Ge impurity at the Sigma 3 (111) symmetric tilt boundary about [1-10] in bcc Mo, substituted for the most compressed Mo atom, one solute atom per 0.69 nm² of grain boundary
functional: DFT (r2SCAN)
remark: this method missed its lab check
ΔE_seg (bulk Mo substitutional reference, negative = exothermic segregation): -0.90 eV